First-principles data

Calculations on Li₈HfO₆ [R3̄] with PBEsol yield a hole conductivity effective mass (directional harmonic mean) of 1.267 m₀. With PBEsol, we obtain for Rb₄GaNbF₁₂ [P3̄m1] (remark: doubtful: the result may have an error that comes from the set-up or the analysis) a hole conductivity effective mass (directional harmonic mean) of 6.942 m₀. With PBE+D3(BJ), we obtain for BiTaC₂ [P6₃mc] (on the lattice of BiVC2) (remark: doubtful) a hole conductivity effective mass (directional harmonic mean) of 0.274 m₀. With PBEsol, we obtain for titanium orthosilicate [F4̄3m] (remark: doubtful) a hole conductivity effective mass (directional harmonic mean) of 1.614 m₀. With r2SCAN+rVV10, we obtain for PbSnBr₄ [P4/nmm] a hole conductivity effective mass (directional harmonic mean) of 1.106 m₀. Calculations on YScH₆O₆ [P6̄] with PBE yield a hole conductivity effective mass (directional harmonic mean) of 1.073 m₀. With PBEsol, we obtain for cristobalite-type boron orthophosphate [I4̄] (-0.8% biaxial strain in the (001) plane) (remark: doubtful) a hole conductivity effective mass (directional harmonic mean) of 3.691 m₀. With PBEsol, we obtain for CsCNS [Pnma] (+1% biaxial strain in the (001) plane, other dimensions held) (remark: doubtful) a hole conductivity effective mass (directional harmonic mean) of 5.228 m₀.